First-principles data

Crystal, System, Functional, Remark, "Infrared intensity I⊥ (per cell, field perpendicular to the surface plane) [km/mol]"
"(001) face of silicon (2×1 structure, rest of the surface covered with H)", "band of the umbrella of SiH3 bonded to Ge (one mode per cell) at the reacting site after the step SiH4(g) → SiH3* + H* (at the two atoms of one dimer (bare Ge and bare Ge)), slab model with a cell area of 2.4 nm²", r2SCAN+rVV10, "not checked against measurements; this method's intensities are noisy on Si and Ge, and weak ones by twofold or more; the product may have lower forms", 140
hydroxylated (101) face of α-cristobalite SiO₂ with 4.9 OH nm⁻² present as single silanols, "band of the O-H stretch of OH bonded to Hf (the 3rd highest in wavenumber of 3 such; one mode per cell) at the reacting site before the step Hf-O-H* + SiH3(NiPr2) → Hf-O-SiH3* + HNiPr2 (earlier: HfCl4 binds at O-H and loses Cl as HCl, then H2O replaces the grafted group's Cl with OH, releasing HCl (three times)), slab model with a cell area of 1.6 nm²", DFT-PBEsol, not checked against measurements, 23